Simulation summary

r2SCAN+rVV10 predicts that orthorhombic YGeBi [Cmcm, no. 63] has a ħω_p of 5.54 eV, a √⟨v_F²⟩ of 10.1 ×10⁵ m/s, a product of resistivity and mean free path of 18.5 ×10⁻¹⁶ Ω m², a minimum unscreened plasma frequency of 2.37 eV, a plasma frequency along the direction where it is highest of 6.84 eV and a resistivity–mean free path product along the best axis of 13.8 ×10⁻¹⁶ Ω m². DFT-r2SCAN gives Mg4InSn4 [I4/m] a mean Mg Bader volume of 8.0 Å³, a mean In Bader volume of 36.8 Å³ and a mean Sn Bader volume of 37.2 Å³.